Calculated properties

| Crystal | Case | Theory | Remark | Maxwell-averaged electron ionisation rate coefficient ⟨σv⟩ at T_e = 2 eV [m³/s] | Maxwell-averaged electron ionisation rate coefficient ⟨σv⟩ at T_e = 3 eV [m³/s] | Maxwell-averaged electron ionisation rate coefficient ⟨σv⟩ at T_e = 5 eV [m³/s] | Maxwell-averaged electron ionisation rate coefficient ⟨σv⟩ at T_e = 10 eV [m³/s] |
|---|---|---|---|---|---|---|---|
| gaseous Ni(CO)2(PF3) | name: dicarbonyl(trifluorophosphine)nickel | binary-encounter-Bethe (BEB) theory on G0W0 levels//ωB97X-D3(BJ) | not checked against measurements | 3.9e-16 | 2.5e-15 | 1.5e-14 | 8.4e-14 |
| gaseous C5F12 | name: perfluoropentane | binary-encounter-Bethe (BEB) theory on G0W0 levels//ωB97X-D3(BJ) | not checked against measurements | 3.2e-17 | 6e-16 | 8e-15 | 7.3e-14 |
| gaseous SbClBr2 | name: dibromochloroantimony | binary-encounter-Bethe (BEB) theory on G0W0 levels//ωB97X-D3(BJ) | not checked against measurements | 5.1e-16 | 4.3e-15 | 2.8e-14 | 1.3e-13 |
| gaseous Li(allyl) | name: (allyl)lithium | binary-encounter-Bethe (BEB) theory on G0W0 levels//ωB97X-D3(BJ) | not checked against measurements | 1.2e-15 | 5.8e-15 | 2.5e-14 | 9.8e-14 |
| gaseous InClBr2 | name: dibromochloroindium | binary-encounter-Bethe (BEB) theory on G0W0 levels//ωB97X-D3(BJ) | not checked against measurements | 3.8e-16 | 3.5e-15 | 2.3e-14 | 1.2e-13 |
| gaseous IrCp(N2) | name: (cyclopentadienyl)(dinitrogen)iridium | binary-encounter-Bethe (BEB) theory on G0W0 levels//ωB97X-D3(BJ) | not checked against measurements | 1.9e-15 | 9.9e-15 | 4.6e-14 | 1.9e-13 |
| gaseous TaO2F | name: fluorodioxotantalum | binary-encounter-Bethe (BEB) theory on G0W0 levels//ωB97X-D3(BJ) | not checked against measurements | 1.2e-16 | 1.3e-15 | 9.4e-15 | 5.4e-14 |
| gaseous RhMe(CO)4 | name: tetracarbonyl(methyl)rhodium | binary-encounter-Bethe (BEB) theory on G0W0 levels//ωB97X-D3(BJ) | not checked against measurements | 5.9e-16 | 4.2e-15 | 2.6e-14 | 1.3e-13 |